Q: What does r2SCAN give for the (10-11) Li<sub>3</sub>Mg<sub>2</sub>Ni<sub>2</sub> surface (space group R-3m) (ISPIN = 1)?
A: The specific surface energy is 0.73 J/m2.

Q: What does r2SCAN give for Rb2TiO3 (space group Cmcm)?
A: The density is 3.53 g/cm3, the E<sub>compound</sub> − E<sub>competing</sub> phases is 25 meV/atom and the energy of cohesion is 5.05 eV atom⁻¹.